rev-vdW-DF2 predicts that atomic Ru adsorbed on Ru(0001) precovered with 1.9 C6H6 per nm² (1.59 nm² cell) has a q_ads (Bader) of -0.18 e, an adsorption-induced work function shift Δφ of -0.14 eV and a maximum harmonic vibrational wavenumber of the adsorbate of 213 cm⁻¹. rev-vdW-DF2 predicts that atomic H coadsorbed with 4.5 preadsorbed N(CH3)2 per nm² on Mo(110) (slab cell with a surface area of 1.12 nm²) has a q_ads (Bader) of -0.44 e, an adsorption-induced work function shift Δφ of -0.01 eV and a maximum harmonic vibrational wavenumber of the adsorbate of 1279 cm⁻¹. r²SCAN+rVV10 predicts that EtCOOH adsorbed on α-cristobalite SiO2(101) with 4.9 single silanols per nm² (coverage 0.61 per nm², intact) has an adsorbate net charge from Bader analysis of 0.01 e and a vacuum level shift upon adsorption of -0.21 eV.